Simulation summary

Calculations on Al₂NiZr₆ [P6̄2m, #189] with DFT (r2SCAN) yield a nearest neighbours (Zr–Ni) of 2.62 Å and a nearest neighbours (Zr–Al) of 2.94 Å.
With r2SCAN+rVV10, we obtain for Ba₅GaI₅ [C2/m, #12] a nearest neighbours (Ba–Ga) of 3.24 Å and a nearest neighbours (Ba–I) of 3.49 Å.
Calculations on FrAuI3 [I4/mmm] with r2SCAN+rVV10 yield a nearest neighbours (Au–I) of 2.62 Å and a nearest neighbours (Fr–I) of 4.14 Å.
With r2SCAN+rVV10, we obtain for Ba₂Cl₇Sc [P2₁/c, #14] a nearest neighbours (Sc–Cl) of 2.42 Å and a nearest neighbours (Ba–Cl) of 2.98 Å.
Calculations on Mg2Au8In [Immm] with DFT (r2SCAN) yield a nearest neighbours (Au–In) of 2.72 Å, a nearest neighbours (Mg–Au) of 2.75 Å and a nearest neighbours (Au–Au) of 2.84 Å.
Calculations on Cs4US4 [I-42m] with r2SCAN+rVV10 yield a nearest neighbours (U–S) of 2.56 Å and a nearest neighbours (Cs–S) of 3.48 Å.
Calculations on AlFePt₃ [C2/c, #15] with DFT (r2SCAN) yield a nearest neighbours (Fe–Pt) of 2.57 Å and a nearest neighbours (Pt–Al) of 2.57 Å.
With DFT (r2SCAN), we obtain for RhSc₆Sn₂ [P6̄2m, #189] a nearest neighbours (Sc–Rh) of 2.67 Å and a nearest neighbours (Sc–Sn) of 3.06 Å.